Simulation summary

| Formula | Symmetry | Case | Theory | Remark | Binding energy to the dislocation in charge state +1 (positive = attractive) [eV] |
|---|---|---|---|---|---|
| Si | Fd$\bar{3}$m | Sb_Si at the 90° Shockley partial, Burgers vector 1/6⟨112⟩, line along ⟨110⟩, glide plane (111), core structure: glide set, with the double-period reconstruction, one defect per 15.4 Å of line | HSE06 on r2SCAN geometries | the same calculation in r2SCAN missed its lab check | 0.28 |